Computed values

formula & space group & case & theory & ionization energy [eV] \\
\hline
ScAlCO & P6_3mc & (10-10) face & r²SCAN & 4.2 \\